Simulation summary

formula, case, method, remark, quadrupole coupling C_Q of ¹⁷O [MHz]
"InGaZnO4 (amorphous, low density, 4.75 g/cm³)", "O atom (bonded to 2 Ga and 1 Zn; 3.43 Å from the defect) at an O vacancy (charge 0; the missing O was bonded to 2 In, 1 Ga and 1 Zn; nearest metals Ga at 2.0 Å, Zn at 2.5 Å, In at 2.6 Å, In at 2.9 Å and Zn at 3.3 Å)", LAK on r2SCAN geometries, such values missed their lab check; a learned potential made the glass, 4.10